First-principles data

| crystal | symmetry | method | length of lattice vector a [Å] | c-axis lattice parameter [Å] | theoretical density [g/cm^3] | average nearest-neighbor distance [Å] |
|---|---|---|---|---|---|---|
| Zr₄CN₃ | I4/mmm | r2SCAN | 4.615 | 9.252 | 7.060 | 2.293 |
| PNO | P3₂ | r2SCAN | 4.713 | 5.229 | 3.020 | 1.568 |